First-principles data

gaseous AsOCl⁻, doublet, anion of: chlorooxoarsenic | ωB97X-D3(BJ) | distance between As and O 1.651 Å | distance between As and Cl 2.371 Å | Cl-As-O bond angle 106 deg